When a free-standing (100) slab, 1.28 nm thick, of Ni1 Si1 in Pnma, no. 62 (20 atomic layers thick, terminated on each side by Si 0.87 Å above the next Ni plane before relaxation, ordered top-side F adsorption at 5.4×10¹⁴ atoms/cm²) is calculated with DFT (r2SCAN), the relaxed interlayer spacing (layers 1 and 2 from the top) is 0.868 Å, the relaxed interlayer spacing (layers 2 and 3 from the top) is 0.123 Å and the relaxed interlayer spacing (layers 3 and 4 from the top) is 0.640 Å.

When Ti on Sb's site in BiSbTe3 in P2/m (an ordered alloy, with the pure elements as reservoirs) is calculated with hybrid DFT (HSE06) (remark: an unsure finite-size correction; a hybrid suits this metal reservoir poorly; not checked against measurements), the formation energy with Fermi level in mid gap is -1.78 eV, the most stable charge with Fermi level in mid gap is 0.00 e, the formation energy with Fermi level at valence band top (charge +1) is -1.85 eV and the formation energy with Fermi level at valence band top (charge 0) is -1.78 eV.

When F-site Br (BrF) in alpha-AlF3 is calculated with hybrid DFT (HSE06), the zero phonon line (electron capture at charge +1) is 7.27 eV, the relaxation energy (electron capture at charge +1) is 1.74 eV, the mean phonon energy (electron capture at charge +1) is 62 meV, the lower bound on the Huang Rhys factor (electron capture at charge +1) is 28.0, the classical barrier to nonradiative capture (electron capture at charge +1) is 4.38 eV and the emission peak if radiative (electron capture at charge +1) is 5.53 eV.

We ran DFT (PBEsol) on the band of the C-H stretch of CH bonded to two C and O (one mode per cell) at the reacting site after the step AlMe2(OiPr) → AlMe(OiPr)* + Me* on bare Ru(0001) (1.0 nm² cell) (remark: the product may have lower forms) and found that its mean length of the stretching bonds is 1.120 Å.

We ran DFT (r2SCAN) on an In atom (bonded to 6 O; 3.72 Å from the defect) at interstitial H (charge -1; as H on metal; nearest metals Zn at 1.6 Å, In at 1.9 Å, Ga at 2.8 Å, In at 2.9 Å and Ga at 3.0 Å) in amorphous 4:1:1 indium-gallium-zinc oxide (remark: such values missed their lab check, which had only other elements; a learned potential made the glass; usually not the lowest form at this charge; includes a lasting rearrangement of the glass) and found that its quadrupole coupling C_Q of ¹¹⁵In is 114 MHz and its field-gradient asymmetry η is 0.33.

We ran DFT (r2SCAN) on the La–La complex (LaAl–LaAl) in alpha-Al2O3 (q = 0) (remark: such values missed their lab check) and found that its initial-state O 1s binding-energy shift from the perfect crystal (one atom 4.0 Å from the defect's centre) is 0.41 eV, its initial-state O 1s binding-energy shift from the perfect crystal (one atom 4.2 Å from the defect's centre) is -0.45 eV and its initial-state O 1s binding-energy shift from the perfect crystal (one atom 4.4 Å from the defect's centre) is 0.37 eV.

When Hf-site Ta (TaHf) in Hf1 O4 Zr1 in Pc, no. 7 (polar orthorhombic phase, Hf and Zr in alternate (001) planes, charge -2, spin 1/2, about C1 symmetry, nucleus: Zr with 7 O at 2.04 to 2.25 Å, 3.4 Å from the atom with the most spin) is calculated with PBEsol on HSE06 geometries (remark: hardly checked against measurements for such a metal; this charge is never the stable one; the isotropic part is numerically unsure by about 3 MHz; the isotropic part lacks core polarization), the isotropic ⁹¹Zr hyperfine coupling a is -11.9 MHz.

We ran PBEsol on HSE06 geometries on W on Hf's site in HfO2 in Pca21 (charge -2, spin 1, about C1 symmetry, nucleus: Hf with 7 O at 2.04 to 2.30 Å and 1 W at 2.88 Å, 2.88 Å from the atom with the most spin) (remark: hardly checked against measurements for such a metal; this charge is never the stable one; the electron may be partly the host's own; the isotropic part lacks core polarization) and found that its isotropic ¹⁷⁷Hf hyperfine coupling a is -6.17 MHz and its axial ¹⁷⁷Hf hyperfine coupling b (A∥ = a + 2b) is -0.50 MHz.

When a Si atom (bonded to 3 H and Si, and to N of the surface) of intact adsorbed Si2H6 on clean (100) facet of the cubic polymorph of TaN (distorted structure) (adsorbed at an areal density of 0.65/nm²) is calculated with r²SCAN ΔSCF on r²SCAN+rVV10 geometries (remark: its lab check passed, but had no case like this; the thin slab distorts; the surface is metastable, as it has a lower form; the slab is probably too thin, so it may be 0.4 eV off; at best metastable, as a reacted form is lower), the core-level Si 2p3/2 binding energy (from the Fermi level, calibrated to one measured line) is 101.28 eV.

We ran HSE06 on r²SCAN geometries on an O atom (bonded to 3 Ga; 3.09 Å from the defect) at an O vacancy (charge +2; the missing O was bonded to 3 Ga; nearest metals Ga at 2.1 Å, Ga at 2.5 Å, Ga at 2.8 Å, Ga at 3.1 Å and Ga at 3.2 Å) in amorphous In-Ga oxide (In:Ga = 1:5) (remark: such values missed their lab check; a learned potential made the glass) and found that its quadrupole coupling C_Q of ¹⁷O is 4.16 MHz.

We ran DFT (r2SCAN) on W hopping between interstitial positions in Mo3 Si1 in Pm-3n, no. 223 (remark: not checked against measurements) and found that its migration barrier (in all three dimensions) is 1.52 eV, its solution energy at the highest saddle (against bulk W) is 9.37 eV, its energy of the true interstitial above the lowest form, where it takes a host atom's site is 0.81 eV and its migration barrier as a true interstitial, never resting on a host atom's site is 1.07 eV.

When N on C's site near the interface of nitrided SiO2 on the polar faces of 4H-SiC (nitrided SiO2/4H-SiC interface 1 (Si face, (0001)), 3.8 Å into the 4H-SiC) is calculated with HISS (remark: one site in one model; a metastable level in HSE06; the same calculation in HSE06 missed its lab check), the transition level above valence band of 4H-SiC (0/-1) is 3.46 eV.